Simulation summary

compound & space group & case & theory & remark & result & experimental value \\
\hline
Fe2P-type Pt2Ge & P-62m & (10-10) surface, 5.9 Å film & PW91 & doubtful: it includes the strain energy of another functional's geometry & surface energy per unit area 1.27 J/m² & - \\
MnPt$_{3}$ & - & (111)-cut slab, approx. thickness 9 Å, Nb instead of the outermost Mn & PBEsol & - & net magnetization 0.56 μB/atom & - \\
SnGe2 & P3m1 & - & SCAN & - & DOS within ~0.4 eV of E$_{F}$ 0.085 states/eV per atom & - \\
anatase-type ZrO$_{2}$(110) surface & - & d$_{slab}$ = 5.7 Å & PBEsol & - & ionization energy 6.71 eV & - \\
TaW(100) surface & Cmmm & d$_{slab}$ = 11.1 Å & r²SCAN & - & DOS within ~0.2 eV of E$_{F}$ 1.021 states/eV per atom & - \\
ZnSnO3 & C2/m & - & HSE06@PBE & - & computed E$_{g}$ 2.35 eV & ZnSnO3 (phase not stated): band gap 3.5 eV (1e+20 carriers per cm³) \\
ordered Hg$_{0.5}$Zn$_{0.5}$S & Cm & - & PBE & - & length of lattice vector a 13.40 Å; b-axis lattice constant 4.015 Å; lattice parameter c 11.52 Å; β (conventional cell) 115.4 deg & - \\
Ti2Ru2IrRhAl2 & I4mm & - & r²SCAN & - & length of lattice vector a 4.315 Å; lattice parameter c 11.98 Å & - \\